First-principles data

- EuSiAs (Pnma): PBE+U maximum atom-resolved spin moment 6.720 μB
- W2CoZn2O8 (C2/c): r2SCAN maximum atom-resolved spin moment 2.600 μB
- VMoSeTe3 (P3m1): rev-vdW-DF2 maximum atom-resolved spin moment 0.833 μB
- GdFe6Ga2Al4 (Immm): PBE+U maximum atom-resolved spin moment 7.000 μB
- CdMnS2 (C2/m), (001) biaxial strain, ε = +2%: PBE maximum atom-resolved spin moment 4.257 μB, energy difference ΔE with respect to the unstrained lattice 5.832 meV atom⁻¹, mean in-plane normal stress in the tension-positive convention 2.475 GPa
- RbVO3 (Pbcm): PBE+U maximum atom-resolved spin moment 0.000 μB
- La3Ti2FeO9 (P4/mmm): PBEsol (remark: doubtful) maximum atom-resolved spin moment 1.220 μB
- GdNiSb (F-43m): WC maximum atom-resolved spin moment 6.931 μB